DFT results

| Compound | Space group | System | Method | Remark | Result |
|---|---|---|---|---|---|
| monoclinic HfO2 | P21/c | In on Hf's site next to a vacancy of O, on the O site with 3 Hf neighbours at a mean 2.08 Å, net spin 0 μB at charge -1 and 1 μB at charge -2 | DFT (r2SCAN) | one charge would lose its carrier to a band; from an extrapolated curve; such barriers missed their lab check, and real ones can be far lower | Marcus barrier for electron capture in charge state -1 0.22 eV |
| beta-trisilicon tetranitride | - | C incorporated on the N sublattice, on the N site with 3 Si neighbours at a mean 1.74 Å, net spin 1 μB at charge 0 and 0 μB at charge -1, in a metastable form at charge 0 | HISS | such barriers missed their lab check, and real ones can be far lower | Marcus-theory energy barrier to hole capture, initial charge -1 0.85 eV |
| diamond cubic Si | Fd-3m | C on Si's site next to interstitial H, net spin 0 μB at charge +1 and 1 μB at charge 0 | DD-r2SCAN | other motions may carry the capture; such barriers missed their lab check, and real ones can be far lower | Marcus barrier for electron capture in charge state +1 2.26 eV |
| α-quartz silicon(IV) oxide | - | Nb incorporated on the Si sublattice, net spin 2 μB at charge -1 and 1 μB at charge -2 | HISS | one vibration describes it poorly; from an extrapolated curve; such barriers missed their lab check, and real ones can be far lower | Marcus barrier for electron capture in charge state -1 0.63 eV; Marcus-theory energy barrier to hole capture, initial charge -2 1.45 eV |